DFT results

## monoclinic KGaH3 (P21/c, monoclinic)
DFT-r2SCAN results
volumetric mass density: 2.20 g/cm³
energy above the convex hull of competing phases: 15 meV per atom
cohesive energy of the solid: 2.40 eV/atom

## CsNb16Si4Te16 (P4/m)
r²SCAN+rVV10 results
volumetric mass density: 6.01 g/cm³
energy above the convex hull of competing phases: -20 meV per atom
cohesive energy of the solid: 5.30 eV/atom
electronic density of states at the Fermi level N(EF): 0.12 per eV per atom

## triclinic Ni7Rh2O10 (P-1, triclinic)
r²SCAN+U results
volumetric mass density: 6.93 g/cm³
energy above the convex hull of competing phases: 59 meV per atom

## trigonal Ti6C5Sb (P-3m1, trigonal)
DFT-r2SCAN results
volumetric mass density: 5.53 g/cm³
energy above the convex hull of competing phases: 25 meV per atom
cohesive energy of the solid: 6.62 eV/atom
electronic density of states at the Fermi level N(EF): 0.45 per eV per atom

## trigonal Cu2AuAl3O6 (P-3m1, trigonal)
DFT-r2SCAN results
volumetric mass density: 6.72 g/cm³
cohesive energy of the solid: 5.47 eV/atom

## orthorhombic LaCoAl (Pnma, orthorhombic)
DFT-r2SCAN results
volumetric mass density: 6.44 g/cm³
energy above the convex hull of competing phases: 140 meV per atom
cohesive energy of the solid: 4.31 eV/atom

## monoclinic NaHf7Si7Te7 (C2/c, monoclinic)
DFT-r2SCAN results
volumetric mass density: 7.15 g/cm³
energy above the convex hull of competing phases: 17 meV per atom
cohesive energy of the solid: 5.09 eV/atom
electronic density of states at the Fermi level N(EF): 0.24 per eV per atom

## tetragonal Hf4ZrNi15 (P4/mmm, tetragonal)
DFT-r2SCAN results
volumetric mass density: 11.06 g/cm³
energy above the convex hull of competing phases: 37 meV per atom
cohesive energy of the solid: 5.50 eV/atom
electronic density of states at the Fermi level N(EF): 0.17 per eV per atom